First-principles data

the N₂ interstitial in amorphous Ga-Zn oxide with a cation ratio of Ga:Zn = 1:1 (charge 0, as an N2 molecule, with N bonded to Zn at 2.42 Å, and N bonded to no metal) was studied in r²SCAN (remark: a learned potential made the glass), where its N-N bond length equals 1.096 Å, its highest harmonic wavenumber of the defect's atoms, with the host held equals 2361 cm-1 and its mean Bader charge of that N equals -0.04 e.